Simulation summary

Crystal  Symmetry  Theory  Remark  Result
Ag2Zn3Al  R-3m  r2SCAN  -  cell volume per atom 15.4 Å3/atom
Ru2PtAg  Pmmm  PBEsol+DMFT  -  largest long-lived d-shell local moment in the paramagnetic state 0.308 Bohr magnetons; maximum short-time (τ = 0) d-shell moment 1.624 Bohr magnetons; quasi-particle mass in units of the bare band mass 1.289
ordered ZrSi0.5Ge0.5O4  I-4m2  GW (G0W0@HSE06)  -  computed band gap E_g 7.31 eV
Na4Br2IClF4  Amm2  HSE06  doubtful: it includes the strain energy of another functional's geometry  E_form -1.82 eV per atom
CaScAs  P4/nmm  LAK  -  E_form -0.97 eV per atom
Ti2IrNi3  R-3m  PET-OMat-S (machine-learned potential)  -  E_form -0.46 eV per atom
TiNbC2  P-6m2  MACE-MPA-0 (machine-learned potential)  without LO-TO splitting  ω_max(Γ) 576 cm-1
Ta3Zn  Pm-3n  WC  -  cell volume per atom 16.7 Å3/atom